Computed values

compound & space group & case & functional & defect formation energy [eV] \\
\hline
AgCuAu3Sn3 & Pm & neutral Au vacancy (site 3 of 3), 32-atom cell, from the pure elements & PET-OMAD-S (machine-learned potential) & 0.96 \\